Relaxed structures from a DFT study of the reaction Sn (adatom) + Si (top layer) → Sn (top layer) + Si (adatom) (an adatom's exchange into the top layer) on clean Si0.5Ge0.5(001)-2×1, strained to the lattice of Si (−2.0%)

They can include metastable forms and reference structures, such as a clean host or a free molecule. Learned potentials proposed many of the starting structures, and made any amorphous part.

A slab (Ge55H32Si57Sn), relaxed in r2SCAN+rVV10 with the first 64 atoms held:
145
Lattice="15.3748 0 0 0 15.3748 0 0 0 25" pbc="T T F"
H 1.922 0.803 6.033
H 5.766 0.766 6
H 9.609 0.803 6.033
H 13.453 0.766 6
H 1.922 3.04 6.033
H 9.609 3.04 6.033
H 5.766 3.078 6
H 13.453 3.078 6
H 1.922 4.647 6.033
H 5.766 4.647 6.033
H 9.609 4.61 6
H 13.453 4.61 6
H 1.922 6.884 6.033
H 5.766 6.884 6.033
H 9.609 6.921 6
H 13.453 6.921 6
H 1.922 8.453 6
H 5.766 8.453 6
H 9.609 8.453 6
H 13.453 8.491 6.033
H 13.453 10.728 6.033
H 1.922 10.765 6
H 5.766 10.765 6
H 9.609 10.765 6
H 1.922 12.335 6.033
H 5.766 12.335 6.033
H 9.609 12.297 6
H 13.453 12.335 6.033
H 1.922 14.571 6.033
H 5.766 14.571 6.033
H 9.609 14.609 6
H 13.453 14.571 6.033
Si 1.922 1.922 7.018
Ge 5.766 1.922 7.018
Si 9.609 1.922 7.018
Ge 13.453 1.922 7.018
Si 1.922 5.766 7.018
Si 5.766 5.766 7.018
Ge 9.609 5.766 7.018
Ge 13.453 5.766 7.018
Ge 1.922 9.609 7.018
Ge 5.766 9.609 7.018
Ge 9.609 9.609 7.018
Si 13.453 9.609 7.018
Si 1.922 13.453 7.018
Si 5.766 13.453 7.018
Ge 9.609 13.453 7.018
Si 13.453 13.453 7.018
Si 0 1.922 8.424
Ge 3.844 1.922 8.424
Si 7.687 1.922 8.424
Ge 11.531 1.922 8.424
Ge 0 5.766 8.424
Si 3.844 5.766 8.424
Ge 7.687 5.766 8.424
Ge 11.531 5.766 8.424
Ge 0 9.609 8.424
Si 3.844 9.609 8.424
Si 7.687 9.609 8.424
Si 11.531 9.609 8.424
Ge 0 13.453 8.424
Ge 3.844 13.453 8.424
Si 7.687 13.453 8.424
Si 11.531 13.453 8.424
Si 7.673 0.002 9.781
Si 15.324 0.031 9.811
Ge 7.681 3.813 9.844
Si 11.603 3.839 9.836
Ge 15.334 3.816 9.843
Si 3.897 3.869 9.79
Ge 3.833 7.692 9.827
Si 15.338 7.686 9.826
Ge 3.874 11.496 9.828
Si 7.695 11.526 9.765
Si 11.569 11.529 9.773
Si 15.37 11.53 9.811
Ge 3.822 0.004 9.859
Ge 7.659 7.715 9.859
Ge 11.515 7.72 9.861
Ge 11.564 15.35 9.851
Si 1.85 0.025 11.149
Ge 1.98 3.815 11.145
Si 1.865 7.718 11.141
Si 1.907 11.506 11.116
Si 9.626 11.49 11.062
Si 9.575 15.353 11.131
Ge 9.674 3.785 11.192
Si 9.577 7.748 11.225
Ge 5.78 0.011 11.279
Si 13.476 0.01 11.296
Si 13.447 3.834 11.312
Ge 5.752 3.859 11.323
Ge 13.463 7.718 11.323
Ge 5.828 11.487 11.279
Ge 13.477 11.536 11.268
Ge 5.735 7.722 11.365
Si 9.666 13.403 12.373
Si 1.919 1.894 12.522
Ge 1.911 5.79 12.535
Si 1.9 9.628 12.472
Si 9.566 9.677 12.533
Ge 1.921 13.44 12.489
Si 9.585 1.823 12.556
Ge 9.627 5.778 12.561
Si 13.452 1.925 12.688
Ge 5.767 13.439 12.72
Si 13.522 13.479 12.683
Ge 5.695 1.92 12.795
Ge 13.479 5.749 12.789
Ge 5.751 5.78 12.832
Si 13.466 9.638 12.753
Ge 5.793 9.633 12.882
Si 7.872 13.435 13.844
Ge 11.493 13.254 13.934
Ge 0.047 1.864 14.047
Si 0.09 9.546 14.003
Si 3.676 9.706 14.032
Ge 7.739 1.836 14.13
Si 3.679 2.002 14.081
Ge 11.488 2.086 14.077
Si 0.09 5.913 14.125
Ge 11.447 9.757 14.053
Si 3.772 13.278 14.064
Si 0.062 13.565 14.059
Ge 3.746 5.647 14.221
Ge 11.48 5.681 14.205
Ge 7.77 5.968 14.197
Si 7.856 9.68 14.154
Si 2.786 7.709 14.823
Si 10.54 7.738 14.849
Si 0.952 11.56 14.779
Ge 10.686 15.328 14.817
Si 0.953 3.894 14.852
Ge 2.881 15.303 14.883
Ge 8.711 3.894 15.01
Si 8.518 11.647 15.292
Si 8.347 15.229 15.364
Si 0.559 7.77 15.524
Si 8.342 7.846 15.591
Si 11.021 3.83 15.689
Ge 3.238 11.495 15.651
Ge 10.991 11.584 15.725
Ge 0.493 15.359 15.688
Ge 3.211 3.748 15.753
Sn 6.82 13.29 16.467

A slab (Ge55H32Si57Sn), relaxed in r2SCAN+rVV10 with the first 64 atoms held:
145
Lattice="15.3748 0 0 0 15.3748 0 0 0 25" pbc="T T F"
H 1.922 0.803 6.033
H 5.766 0.766 6
H 9.609 0.803 6.033
H 13.453 0.766 6
H 1.922 3.04 6.033
H 9.609 3.04 6.033
H 5.766 3.078 6
H 13.453 3.078 6
H 1.922 4.647 6.033
H 5.766 4.647 6.033
H 9.609 4.61 6
H 13.453 4.61 6
H 1.922 6.884 6.033
H 5.766 6.884 6.033
H 9.609 6.921 6
H 13.453 6.921 6
H 1.922 8.453 6
H 5.766 8.453 6
H 9.609 8.453 6
H 13.453 8.491 6.033
H 13.453 10.728 6.033
H 1.922 10.765 6
H 5.766 10.765 6
H 9.609 10.765 6
H 1.922 12.335 6.033
H 5.766 12.335 6.033
H 9.609 12.297 6
H 13.453 12.335 6.033
H 1.922 14.571 6.033
H 5.766 14.571 6.033
H 9.609 14.609 6
H 13.453 14.571 6.033
Si 1.922 1.922 7.018
Ge 5.766 1.922 7.018
Si 9.609 1.922 7.018
Ge 13.453 1.922 7.018
Si 1.922 5.766 7.018
Si 5.766 5.766 7.018
Ge 9.609 5.766 7.018
Ge 13.453 5.766 7.018
Ge 1.922 9.609 7.018
Ge 5.766 9.609 7.018
Ge 9.609 9.609 7.018
Si 13.453 9.609 7.018
Si 1.922 13.453 7.018
Si 5.766 13.453 7.018
Ge 9.609 13.453 7.018
Si 13.453 13.453 7.018
Si 0 1.922 8.424
Ge 3.844 1.922 8.424
Si 7.687 1.922 8.424
Ge 11.531 1.922 8.424
Ge 0 5.766 8.424
Si 3.844 5.766 8.424
Ge 7.687 5.766 8.424
Ge 11.531 5.766 8.424
Ge 0 9.609 8.424
Si 3.844 9.609 8.424
Si 7.687 9.609 8.424
Si 11.531 9.609 8.424
Ge 0 13.453 8.424
Ge 3.844 13.453 8.424
Si 7.687 13.453 8.424
Si 11.531 13.453 8.424
Si 7.68 0.01 9.775
Si 15.321 0.031 9.811
Si 11.602 3.843 9.833
Si 3.892 3.869 9.796
Ge 3.823 7.692 9.823
Ge 11.527 7.719 9.847
Si 15.352 7.692 9.835
Ge 3.865 11.498 9.827
Si 7.722 11.52 9.752
Si 11.553 11.532 9.775
Si 15.366 11.527 9.81
Ge 11.547 15.347 9.85
Ge 7.674 3.81 9.857
Ge 15.351 3.815 9.852
Ge 7.645 7.715 9.852
Ge 3.828 15.373 9.873
Si 1.898 11.529 11.125
Si 9.624 11.553 11.096
Si 9.565 15.364 11.142
Si 1.843 0.053 11.156
Ge 1.992 3.798 11.178
Ge 9.677 3.786 11.195
Si 1.876 7.735 11.171
Si 9.58 7.737 11.185
Ge 5.852 11.468 11.227
Ge 5.805 0.025 11.279
Si 13.461 0.021 11.28
Ge 5.733 3.818 11.341
Si 13.451 3.836 11.298
Ge 13.467 7.706 11.316
Ge 13.463 11.541 11.256
Ge 5.716 7.682 11.356
Ge 1.923 5.796 12.546
Si 1.933 9.669 12.504
Si 9.604 9.671 12.478
Ge 1.83 13.462 12.493
Si 9.569 13.454 12.462
Si 9.598 1.834 12.559
Si 1.957 1.881 12.578
Ge 9.62 5.795 12.551
Ge 5.838 13.402 12.643
Si 13.457 1.934 12.667
Si 13.476 9.634 12.726
Si 13.456 13.487 12.659
Ge 5.756 5.75 12.837
Ge 13.491 5.743 12.787
Ge 5.79 9.618 12.829
Ge 5.683 1.895 12.858
Si 3.799 13.368 13.844
Ge 0.04 1.868 14.037
Si 0.085 9.55 13.997
Ge 11.463 9.716 14.03
Ge 11.457 13.347 13.957
Si 7.786 13.467 14.021
Ge 7.765 1.788 14.129
Ge 11.508 2.05 14.056
Si 0.103 5.899 14.125
Si 7.839 9.494 14.082
Si 3.724 9.685 14.077
Si 15.339 13.638 14.051
Si 3.659 1.854 14.186
Ge 3.759 5.606 14.241
Ge 11.489 5.663 14.195
Ge 7.777 5.927 14.198
Si 10.539 7.705 14.846
Si 8.716 11.501 14.76
Si 0.779 11.618 14.755
Si 0.966 3.875 14.86
Si 2.813 7.673 14.859
Ge 10.649 0 14.959
Ge 8.724 3.848 14.952
Ge 2.911 15.229 15.359
Si 0.577 7.769 15.505
Ge 3.094 11.596 15.463
Si 8.335 7.783 15.636
Ge 0.386 0.011 15.697
Si 11.022 3.806 15.657
Ge 10.986 11.561 15.667
Ge 3.212 3.706 15.761
Sn 8.12 15.234 15.999
Si 4.437 13.563 16.135
